According to rMS-RPBEl, BaIn (Cmcm) (remark: doubtful: it includes the strain energy of another functional's geometry) has a heat of formation of -0.4 eV/atom.
At the PET-OMAD-S (machine-learned potential) level, Be2Zn5S7 (R3m) shows an elastic constant C44 of 32.74 GPa, a ν (Hill average) of 0.295, a polycrystalline longitudinal sound velocity of 5.855 km/s, a speed of sound (shear waves, polycrystal) of 3.156 km/s and a Debye temperature from elastic constants of 401.8 K.
According to DFT-HSE06, Fr3HCl2 (P-3m1) has a mean atomic volume of 43 Å³/atom.
At the DFT-PBEsol level, YMgAl4 (F-43m) shows a density of 3.171 g/cc, a ⟨d_NN⟩ of 2.893 Å, a lattice parameter a of 7.738 Å and an average Y-site bond length (16 nearest neighbors) of 3.244 Å. In experiments on YMgAl4 (MgZn2 type, P63/mmc), the density is 3.48 g/cm³ (X-ray density, X-ray diffraction).
At the r²SCAN+rVV10 level, Ba2TiNbO6 (P4/mmm) shows a DOS within ~0.2 eV of E_F of 0.212 states/eV per atom.
According to HSE12s, Hf2FeN (P6_3/mmc) has a magnetization M of 0.3 Bohr magnetons per atom.
At the DFT-HSE06 level, Na4C4P3N (Fmm2) (C2 order) shows a calculated bandgap energy of 3.7 eV.
At the GW (G0W0 from r²SCAN) level, GaBN2 (P3m1) (-1% biaxial strain in the (0001) plane) shows a calculated minimum direct band gap of 4.920 eV.